Simulation summary

crystal & symmetry & system & theory & remark & result & measured \\
\hline
ordered Sc$_{0.8}$In$_{0.2}$N & R$\bar{3}$m, rhombohedral & uniaxial strain ε = +0.75% along [11$\bar{2}$0] & DFT-PBEsol & - & hole mass (harmonic mean over directions) 0.382 m_e; energy relative to the unstrained cell 0.684 meV/atom; uniaxial stress, positive in tension 2.717 GPa & - \\
GeSb$_2$Se$_4$ & R$\bar{3}$m, rhombohedral & - & PET-OMAD-S (machine-learned potential) & doubtful: it includes the strain energy of another functional's geometry & formation energy -0.07 eV/atom & - \\
Nb$_2$LiKO$_6$ & R3, rhombohedral & - & MACE-MPA-0+D3(BJ) (machine-learned potential) & doubtful: it relaxed to a cell whose proportions differ from the given one's by over 8% & formation energy -2.60 eV/atom & - \\
Co$_2$Mo & Fd$\bar{3}$m, cubic & in the unit cell of TiCo$_2$ & DFT-PBE & - & density of states within about 0.2 eV of the Fermi level 1.550 states/eV per atom & - \\
PtNi$_7$ & Fm$\bar{3}$m, cubic & - & MACE-MPA-0 (machine-learned potential) & - & volume 11.6 Å³/atom & - \\
Sc2In2AlN5 & Cm & - & DFT-PBEsol & - & bulk modulus 200 GPa & - \\
scandium tantalate (ScTaO$_4$) & Pnc2, orthorhombic & - & MACE-MPA-0 (machine-learned potential) & without LO-TO splitting & highest zone-center phonon frequency 825 cm-1 & - \\
Ga3AlN2As2 & Cm & on the lattice of Ga3AlN2P2 & DFT-PBE & - & density of states within about 0.2 eV of the Fermi level 0.048 states/eV per atom & - \\
GaBP$_2$ & P$\bar{4}$m2, tetragonal & - & DFT (r2SCAN) & - & transverse speed of sound in a polycrystal 4.784 km/s; elastic Debye temperature 627.0 K & - \\
Sc$_4$Y$_3$N$_7$ & Cm, monoclinic & -1% equibiaxial strain in (001) & r2SCAN+rVV10 & - & theoretical smallest direct gap 1.038 eV & - \\
ZnMn$_3$O$_4$ & R$\bar{3}$m, rhombohedral & - & DFT-PBEsol & - & net magnetic moment 1.76 μB/atom & - \\
MgAgAs-type SnAuSc & - & - & PET-MAD-S 1.6 (machine-learned potential) & - & bulk modulus 93 GPa & - \\
HfSi$_5$N$_8$ & I$\bar{4}$, tetragonal & - & GLLB-SC & - & hole mass (harmonic mean over directions) 1.734 m_e & - \\
VTaTi$_2$C$_4$ & C2/m, monoclinic & -1.5% equibiaxial strain in (001) & DFT-PBEsol & - & lattice constant a 9.937 Å; lattice constant b 2.998 Å; lattice constant c 5.300 Å; density 8.021 g/cm³; mean distance to the nearest neighbour 2.111 Å; shortest distance from Ti to its first shell of neighbours 2.112 Å & - \\
TiHf$_2$S$_3$Se$_3$ & - & two-dimensional (2D) nanosheet, strained +3% along both in-plane axes & hybrid DFT (HSE06) & doubtful & ionization energy 6.44 eV & - \\
tin monoxide (SnO) & Pmn2$_1$, orthorhombic & +1% axial strain along [001] at fixed cross-section & PET-OMat-S+D3(BJ) (machine-learned potential) & - & lowest optical phonon at the zone centre (negative if imaginary) 97.29 cm⁻¹ & - \\
In$_4$TeSe$_2$S & - & two-dimensional (2D) nanosheet & DFT-PBE & - & hole mass (harmonic mean over directions) 0.262 m_e & - \\
Ba2BiNbO6 & P4/mmm & - & DFT-PBE & - & density of states within about 0.2 eV of the Fermi level 0.116 states/eV per atom; shear modulus (Hill average) 58.07 GPa; Young's modulus (Hill average) 148.2 GPa; elastic constant C11 227.4 GPa; elastic constant C12 66.56 GPa; elastic constant C13 49.64 GPa & - \\
bismuth monobromide (BiBr) & C2/m, monoclinic & in the unit cell of BiI & r2SCAN+D3(BJ) & - & mean electron effective mass 0.25 m_e & - \\
HfGe$_3$Si$_2$N$_8$ & C2, monoclinic & - & PET-MAD-S 1.6 (machine-learned potential) & - & formation energy -0.71 eV/atom & - \\
cadmium chloride (CdCl$_2$) & R$\bar{3}$m, rhombohedral & +1% equibiaxial strain in (0001) & r2SCAN+D3(BJ)-ATM & - & lowest optical phonon at the zone centre (negative if imaginary) 133.7 cm⁻¹; mean electronic relative permittivity 3.234; long-wavelength refractive index (mean over directions) 1.798; birefringence (extraordinary less ordinary index) -0.158 & unstrained CdCl2 (R-3m): refractive index = 1.714 (at 589 nm, least principal value) \\
HfMoSe2Te2 & - & sheet & WC & doubtful: differences from other cells or methods may come from unequal k-meshes, smearings or other settings & net magnetic moment 0.00 μB/atom & - \\
Ni$_3$Cu & Pm$\bar{3}$m, cubic & at 8 GPa & DFT (r2SCAN) & doubtful & net magnetic moment 0.42 μB/atom & - \\
MnCrO$_4$ & Cmmm, orthorhombic & - & DFT (r2SCAN) & - & density of states within about 0.2 eV of the Fermi level 0.203 states/eV per atom; spin polarisation near the Fermi level -99.01 %; largest spin moment on one atom 2.616 μB & - \\